compound & case & method & remark & result \\
\hline
O3 adsorbed on bare 4H-SiC(11-20) & coverage 0.93 per nm², intact & r2SCAN+rVV10 & at best metastable, as a reacted form is lower in r2SCAN+rVV10 & shortest O(adsorbate)-Si(surface) bond length 1.71 Å; shortest O(adsorbate)-C(surface) bond length 1.42 Å; largest Δr(O–O) upon adsorption 0.221 Å \\
O atom on Ni-terminated δ-Ni$_2$Si(100) with axes b < a < c and a precoverage of 13.4 Si atoms nm⁻² & 1.05 nm² cell & rev-vdW-DF2 & - & shortest adsorbate-to-substrate O–Si bond distance 1.66 Å \\
WOCl$_4$ on the Si-terminated tetragonal WSi$_2$(112) surface at an initial I coverage of 5.6 atoms/nm² & 1.24 nm² cell & rev-vdW-DF2 & the surface itself rearranges; the layer rearranges into a higher form than its reference, and a lower one may exist; the layer has a lower arrangement that the search missed; may include a further rebuilding of the surface & shortest adsorbate-to-substrate O–Si bond distance 1.68 Å; maximum W-Cl bond length within the adsorbate 2.35 Å; d_W–O of the adsorbed species 1.85 Å \\